Calculated properties

We ran HSE06 + SOC on electrons in Ca4SbAsO (space group I4mm) and found that its Seebeck coefficient S at T = 300 K and doping concentration 1e+18 cm⁻³ is -354 uV/K, its Seebeck coefficient S at T = 300 K and doping concentration 1e+19 cm⁻³ is -170 uV/K and its Seebeck coefficient S at T = 300 K and doping concentration 1e+20 cm⁻³ is -51 uV/K.
We ran r²SCAN on the S 2p core level of Cu2CdSiS4 (space group Pmn21) (reference: 2H-TaS2, in space group 194) and found that its core-level binding energy referenced to the VBM is 162.31 eV, its core-level binding energy shift is 1.50 eV, its initial-state core-level shift is 0.82 eV and its final-state relaxation component of ΔBE is 0.68 eV.
When tricalcium uranate (Ca3UO6) (space group R-3) is calculated with r²SCAN, the mean Ca on-site force constant is 141 N/m, the mean U on-site force constant is 684 N/m and the mean O on-site force constant is 158 N/m.
We ran r2SCAN + SOC on electrons as charge carriers in Al6Ca4O12Te (space group I-43m) and found that its Seebeck coefficient S at T = 600 K and doping concentration 1e+18 cm⁻³ is -465 uV/K, its Seebeck coefficient S at T = 600 K and doping concentration 1e+19 cm⁻³ is -270 uV/K and its Seebeck coefficient S at T = 600 K and doping concentration 1e+20 cm⁻³ is -104 uV/K.